Computed values

At the r²SCAN level, Cu3Ti-type Cu3Sn (300 K) (remark: metallic, and in good metals electrons carry most of the heat; the lattice part leaves out scattering by electrons, so may be too high) shows an electronic thermal conductivity from the Wiedemann–Franz law at 300 K of 120 W m-1 K-1, a κ_L,a of 2.4 W m-1 K-1, a lattice contribution to the b-axis thermal conductivity of 1.8 W m-1 K-1 and a lattice part of the thermal conductivity along c of 1.5 W m-1 K-1. Experimentally, it has a thermal conductivity of 70.4 W/(m K) (orthorhombic Cu3Ti type).
At the r²SCAN level, Ag3Pt (space group Pm-3m) (300 K) (remark: metallic, and in good metals electrons carry most of the heat; the lattice part leaves out scattering by electrons, so may be too high) shows an electronic thermal conductivity from the Wiedemann–Franz law at 300 K of 280 W m-1 K-1, a phonon thermal conductivity of 3.5 W m-1 K-1, a phonon thermal conductivity of the isotopically pure crystal of 3.5 W m-1 K-1, a lattice contribution to the thermal conductivity with 100 nm grains of 3.0 W m-1 K-1, a thermal diffusivity α (lattice only) of 1.4 mm²/s, an isochoric heat capacity Cv of 2.42 MJ/(m³ K) and a mode-heat-capacity-weighted average anharmonic linewidth as a percentage of frequency of 2.7.
According to r²SCAN, Mn3Sn2 (space group Pnma) (at 300 K) (remark: metallic, and in good metals electrons carry most of the heat; the lattice part leaves out scattering by electrons, so may be too high) has an electronic contribution to the thermal conductivity (WF law, PBEsol, 300 K) of 5.6 W m-1 K-1, a phonon thermal conductivity of 2.0 W m-1 K-1, a phonon thermal conductivity of the isotopically pure crystal of 2.0 W m-1 K-1, a lattice contribution to the thermal conductivity with 100 nm grains of 1.5 W m-1 K-1, a thermal diffusivity α (lattice only) of 0.94 mm²/s, an isochoric heat capacity Cv of 2.14 MJ/(m³ K) and a mode-heat-capacity-weighted average anharmonic linewidth as a percentage of frequency of 2.1.
According to r²SCAN, CrB-type BMn (300 K) (remark: metallic, and in good metals electrons carry most of the heat; the lattice part leaves out scattering by electrons, so may be too high) has an electronic contribution to the thermal conductivity (WF law, PBEsol, 300 K) of 39 W m-1 K-1, a phonon thermal conductivity of 81 W m-1 K-1, a phonon thermal conductivity of the isotopically pure crystal of 82 W m-1 K-1, a lattice contribution to the thermal conductivity with 100 nm grains of 36 W m-1 K-1, a thermal diffusivity α (lattice only) of 23 mm²/s, an isochoric heat capacity Cv of 3.49 MJ/(m³ K) and a mode-heat-capacity-weighted average anharmonic linewidth as a percentage of frequency of 0.48. In experiments on BMn (Pnma), the thermal conductivity is 7.7 W/(m K).
According to r²SCAN, AgTi2 (space group I4/mmm) (300 K) (remark: metallic, and in good metals electrons carry most of the heat; the lattice part leaves out scattering by electrons, so may be too high) has an electronic thermal conductivity from the Wiedemann–Franz law at 300 K of 33 W m-1 K-1, a phonon thermal conductivity of 9.6 W m-1 K-1, a phonon thermal conductivity of the isotopically pure crystal of 9.8 W m-1 K-1, a lattice contribution to the thermal conductivity with 100 nm grains of 7.2 W m-1 K-1, a thermal diffusivity α (lattice only) of 4.3 mm²/s, an isochoric heat capacity Cv of 2.26 MJ/(m³ K) and a mode-heat-capacity-weighted average anharmonic linewidth as a percentage of frequency of 1.3.
At the r²SCAN level, cubic Al3Ti (300 K) (remark: metallic, and in good metals electrons carry most of the heat; the lattice part leaves out scattering by electrons, so may be too high) shows an electronic thermal conductivity from the Wiedemann–Franz law at 300 K of 68 W m-1 K-1, a phonon thermal conductivity of 29 W m-1 K-1, a phonon thermal conductivity of the isotopically pure crystal of 31 W m-1 K-1, a lattice contribution to the thermal conductivity with 100 nm grains of 22 W m-1 K-1, a thermal diffusivity α (lattice only) of 12 mm²/s, an isochoric heat capacity Cv of 2.34 MJ/(m³ K) and a mode-heat-capacity-weighted average anharmonic linewidth as a percentage of frequency of 0.38. Measurements on Al3Ti (I4/mmm) find a thermal conductivity of 33.5 W/(m K).
According to r²SCAN, N8NbTi7 (space group Fm-3m) (300 K) (remark: metallic, and in good metals electrons carry most of the heat; the lattice part leaves out scattering by electrons, so may be too high) has an electronic thermal conductivity from the Wiedemann–Franz law at 300 K of 27 W m-1 K-1, a phonon thermal conductivity of 34 W m-1 K-1, a phonon thermal conductivity of the isotopically pure crystal of 36 W m-1 K-1, a lattice contribution to the thermal conductivity with 100 nm grains of 14 W m-1 K-1, a thermal diffusivity α (lattice only) of 11 mm²/s, an isochoric heat capacity Cv of 3.22 MJ/(m³ K) and a mode-heat-capacity-weighted average anharmonic linewidth as a percentage of frequency of 1.2.
According to r²SCAN, MnP-type NiSi (space group Pnma) (300 K) (remark: metallic, and in good metals electrons carry most of the heat; the lattice part leaves out scattering by electrons, so may be too high) has an electronic thermal conductivity from the Wiedemann–Franz law at 300 K of 79 W m-1 K-1, a κ_L,a of 12 W m-1 K-1, a lattice contribution to the b-axis thermal conductivity of 11 W m-1 K-1 and a lattice part of the thermal conductivity along c of 12 W m-1 K-1.
According to r²SCAN, CrB-type GeY (space group Cmcm) (300 K) (remark: metallic, and in good metals electrons carry most of the heat; the lattice part leaves out scattering by electrons, so may be too high) has an electronic thermal conductivity from the Wiedemann–Franz law at 300 K of 26 W m-1 K-1, a phonon thermal conductivity of 15 W m-1 K-1, a phonon thermal conductivity of the isotopically pure crystal of 17 W m-1 K-1, a lattice contribution to the thermal conductivity with 100 nm grains of 11 W m-1 K-1, a thermal diffusivity α (lattice only) of 8.8 mm²/s, an isochoric heat capacity Cv of 1.74 MJ/(m³ K) and a mode-heat-capacity-weighted average anharmonic linewidth as a percentage of frequency of 0.53.
According to r²SCAN, WC-type BRu (300 K) (remark: metallic, and in good metals electrons carry most of the heat; the lattice part leaves out scattering by electrons, so may be too high) has an electronic thermal conductivity from the Wiedemann–Franz law at 300 K of 110 W m-1 K-1, a phonon thermal conductivity of 80 W m-1 K-1, a phonon thermal conductivity of the isotopically pure crystal of 130 W m-1 K-1, a lattice contribution to the thermal conductivity with 100 nm grains of 43 W m-1 K-1, a thermal diffusivity α (lattice only) of 26 mm²/s, an isochoric heat capacity Cv of 3.05 MJ/(m³ K) and a mode-heat-capacity-weighted average anharmonic linewidth as a percentage of frequency of 0.31.
At the r²SCAN level, FeAl3Si2 (space group Pbcn) (at 300 K) (remark: metallic, and in good metals electrons carry most of the heat; the lattice part leaves out scattering by electrons, so may be too high) shows an electronic thermal conductivity from the Wiedemann–Franz law at 300 K of 9.9 W m-1 K-1, a phonon thermal conductivity of 5.9 W m-1 K-1, a phonon thermal conductivity of the isotopically pure crystal of 6.0 W m-1 K-1, a lattice contribution to the thermal conductivity with 100 nm grains of 4.1 W m-1 K-1, a thermal diffusivity α (lattice only) of 2.4 mm²/s, an isochoric heat capacity Cv of 2.50 MJ/(m³ K) and a mode-heat-capacity-weighted average anharmonic linewidth as a percentage of frequency of 1.6.
According to r²SCAN, B12Zr (space group Fm-3m) (300 K) (remark: metallic, and in good metals electrons carry most of the heat; the lattice part leaves out scattering by electrons, so may be too high) has an electronic thermal conductivity from the Wiedemann–Franz law at 300 K of 36 W m-1 K-1, a phonon thermal conductivity of 12 W m-1 K-1, a phonon thermal conductivity of the isotopically pure crystal of 13 W m-1 K-1, a lattice contribution to the thermal conductivity with 100 nm grains of 9.5 W m-1 K-1, a thermal diffusivity α (lattice only) of 4.5 mm²/s, an isochoric heat capacity Cv of 2.72 MJ/(m³ K) and a mode-heat-capacity-weighted average anharmonic linewidth as a percentage of frequency of 2.3.
At the r²SCAN level, ordered Hf0.25Ti0.75N (space group Pm-3m) (300 K) (remark: metallic, and in good metals electrons carry most of the heat; the lattice part leaves out scattering by electrons, so may be too high) shows an electronic thermal conductivity from the Wiedemann–Franz law at 300 K of 34 W m-1 K-1, a phonon thermal conductivity of 24 W m-1 K-1, a phonon thermal conductivity of the isotopically pure crystal of 26 W m-1 K-1, a lattice contribution to the thermal conductivity with 100 nm grains of 12 W m-1 K-1, a thermal diffusivity α (lattice only) of 7.7 mm²/s, an isochoric heat capacity Cv of 3.12 MJ/(m³ K) and a mode-heat-capacity-weighted average anharmonic linewidth as a percentage of frequency of 1.6.
According to r²SCAN, N8SiTi7 (space group Fm-3m) (300 K) (remark: metallic, and in good metals electrons carry most of the heat; the lattice part leaves out scattering by electrons, so may be too high) has an electronic thermal conductivity from the Wiedemann–Franz law at 300 K of 21 W m-1 K-1, a phonon thermal conductivity of 18 W m-1 K-1, a phonon thermal conductivity of the isotopically pure crystal of 19 W m-1 K-1, a lattice contribution to the thermal conductivity with 100 nm grains of 8.8 W m-1 K-1, a thermal diffusivity α (lattice only) of 5.6 mm²/s, an isochoric heat capacity Cv of 3.27 MJ/(m³ K) and a mode-heat-capacity-weighted average anharmonic linewidth as a percentage of frequency of 2.5.
According to r2SCAN+rVV10, 1T-SiTe2 (space group P-3m1) (300 K) (remark: metallic, and in good metals electrons carry most of the heat; the lattice part leaves out scattering by electrons, so may be too high) has an electronic thermal conductivity at 300 K from the Wiedemann–Franz law (PBEsol+SOC) of 11 W m-1 K-1, a phonon thermal conductivity of 6.3 W m-1 K-1, a phonon thermal conductivity of the isotopically pure crystal of 6.5 W m-1 K-1, a lattice contribution to the thermal conductivity with 100 nm grains of 4.3 W m-1 K-1, a thermal diffusivity α (lattice only) of 4.5 mm²/s, an isochoric heat capacity Cv of 1.41 MJ/(m³ K) and a mode-heat-capacity-weighted average anharmonic linewidth as a percentage of frequency of 4.1.
According to r²SCAN, Cr23C6-type Al3B6Co20 (300 K) (remark: metallic, and in good metals electrons carry most of the heat; the lattice part leaves out scattering by electrons, so may be too high) has an electronic contribution to the thermal conductivity (WF law, PBEsol, 300 K) of 11 W m-1 K-1, a phonon thermal conductivity of 9.1 W m-1 K-1, a phonon thermal conductivity of the isotopically pure crystal of 9.1 W m-1 K-1, a lattice contribution to the thermal conductivity with 100 nm grains of 6.0 W m-1 K-1, a thermal diffusivity α (lattice only) of 2.5 mm²/s, an isochoric heat capacity Cv of 3.59 MJ/(m³ K) and a mode-heat-capacity-weighted average anharmonic linewidth as a percentage of frequency of 0.91.